DFT results

Within DFT-PBEsol, Sr2OTe (P4/nmm) (remark: doubtful: two programs disagree under PBEsol) is found to have a formation energy per atom of -2.29 eV atom⁻¹.